Calculated properties

the reaction SiH2Cl2* → SiHCl2* + H* on Si-terminated CoSi2(111) precovered with 9.0 Cl per nm², 1.12 nm² cell / RPBE//rev-vdW-DF2 (remark: not checked against measurements; the surface itself rearranges; may include a further rebuilding of the surface) / ΔE_r (each adsorbed species calculated separately): 2.54 eV
the transition state of the gas-phase protolysis Al(CH3CH(CH3)O)(CH3)I + HI → Al(CH3CH(CH3)O)I2 + CH4, singlet path / ωB97X-D3(BJ) / absolute frequency of the imaginary mode: 788 cm^-1 / r(Al–H) for the extra bond linking the two reactants: 1.92 Å / Al–H Mayer BO (additional inter-reactant bond): 0.14 / net Hirshfeld charge on the first reactant moiety: -0.08 e
cubic MgO (magnesium oxide) [Fm-3m], scandium-on-magnesium substitution complexed with interstitial hydrogen, charge 0, C3v symmetry, local vibrational mode: the highest of 2 / r2SCAN / harmonic vibrational wavenumber: 1956 cm^-1 / harmonic frequency with the defect's H replaced by D: 1399 cm^-1
wurtzite gallium nitride [P6_3mc], indium-on-gallium substitution complexed with interstitial fluorine, charge -1, Cs symmetry, local vibrational mode: the 6th highest of 7 found about its light atoms, in a phonon gap / r2SCAN (remark: its lab check passed, but had no case like this; further local modes may be missing) / harmonic vibrational wavenumber: 395 cm^-1
amorphous InGaZnO_x (In/Ga/Zn molar ratio 2/1/3), In atom (with a share of the trapped electrons; neighbours O at 2.07, 2.24, 2.24 and 2.61 Å; nearest metal Zn at 2.80 Å; 2.66 Å from the defect) at interstitial H (charge -1; as a hydroxyl; nearest metals Zn at 2.5 Å, In at 2.7 Å, Zn at 2.7 Å, Zn at 2.8 Å and In at 3.1 Å) / HSE06 on r2SCAN geometries (remark: such values missed their lab check, which had only other elements; a learned potential made the glass; metals trap two of the electrons, and in HSE06 such forms are almost never as stable as charge +1; includes a lasting rearrangement of the glass) / C_Q (e²qQ/h) of ¹¹⁵In: -407 MHz / asymmetry parameter of the nuclear quadrupole interaction: 0.13
grain boundary diffusion of Si along the Σ7 (321)[-111] symmetric tilt boundary in fcc Al / RPBE (remark: the same calculation in r2SCAN missed its lab check) / sum of migration energy along [-111] and any defect formation energy: 0.81 eV / sum of migration energy along [1-45] and any defect formation energy: 0.81 eV / activation energy difference relative to bulk diffusion, along the easiest direction: -0.31 eV / lowest grain-boundary diffusion activation energy relative to bulk, including the segregation energy: -0.59 eV
bond scission of adsorbed Ni(PF3)4 that gives Ni(PF3)3* and PF3* on the Si-terminated (111) surface of NiSi2 / harmonic transition-state theory on r2SCAN+rVV10//rev-vdW-DF2 (remark: the same calculation in rev-vdW-DF2 missed its lab check on barriers; only an estimate, as no saddle converged) / log10 of the reaction probability per gas-surface collision at 300 °C: -12.4
atomic O adlayer on the Si/Ti-terminated Ti5Si3(0001) surface, 10.4 O atoms/nm² / rev-vdW-DF2 (remark: this method missed its lab check on pure metals; metastable, as a structure with one of the layer's atoms under the surface lies lower) / mean adsorption energy per O atom, O taken from gaseous H2O minus H2, negative if exothermic: -1.71 eV